First-principles data

SiO2(101) (α-cristobalite, 4.9 single silanols/nm²), band of the symmetric Si-C stretch of CH3 bonded to Si (one mode per cell) at the reacting site after the step O-H* + SiMe3(NEt2) → O-SiMe2(NEt2)* + CH4, 1.6 nm² cell by rev-vdW-DF2 (remark: such values missed their lab check in r2SCAN+rVV10; the product may have lower forms; less sure, as it couples to atoms that were held) => band position (harmonic approximation) 587 cm-1